First-principles data

Task: estimate the DFT (r2SCAN) result for AlLa6Si2 (Immm, #71).
Answer: real relative permittivity (n² − k²) at 633 nm -2.3 and ε2 at 633 nm 22

Task: estimate the DFT (r2SCAN) result for AuGa2Mg (Cmcm, #63).
Answer: real relative permittivity (n² − k²) at 633 nm -5.7 and ε2 at 633 nm 27

Task: estimate the DFT (r2SCAN) result for Mo4Ta2TiW2 (C2/m, #12).
Answer: real relative permittivity (n² − k²) at 633 nm -1.0 and ε2 at 633 nm 26

Task: estimate the DFT (r2SCAN) result for AlMnRh2 (P4/mmm, #123).
Answer: real relative permittivity (n² − k²) at 633 nm 0.60 and ε2 at 633 nm 18

Task: estimate the DFT (r2SCAN) result for BaPdP (P213).
Answer: real relative permittivity (n² − k²) at 633 nm 7.0 and ε2 at 633 nm 18

Q: What does DFT (r2SCAN) give for AgGa3Y4 (P4/mmm, #123)?
A: The real relative permittivity (n² − k²) at 633 nm is -4.0 and the ε2 at 633 nm is 24.

Q: What does DFT (r2SCAN) give for Au2MgPd5 (I4/mmm, #139)?
A: The real relative permittivity (n² − k²) at 633 nm is -9.9 and the ε2 at 633 nm is 15.

Task: estimate the DFT (r2SCAN) result for ZrRhPdAl (F-43m).
Answer: real relative permittivity (n² − k²) at 633 nm 3.1 and ε2 at 633 nm 10